Calculated properties

When trigonal ordered Sn0.125Si0.875C in #156 is calculated with GFN1-xTB (tight binding), the orientationally averaged effective hole mass (harmonic average) is 1.723 m_e.
We ran PBE+D3(BJ) on monoclinic Hf3S4Se2 in #8 (+1% biaxial strain parallel to (010)) (remark: doubtful) and found that its effective mass of electrons is 0.51 m_e.
When Cd2MgMoO6 in I4/m is calculated with DFT-PBE, the calculated bandgap is 1.83 eV.
When tetragonal VHfO4 in #119 is calculated with DFT-PBE, the ρ is 6.450 g cm⁻³, the average nearest-neighbor distance is 1.969 Å, the a is 3.874 Å, the lattice parameter c is 10.06 Å and the ⟨d⟩ from the Hf site to its 6 NNs is 2.069 Å.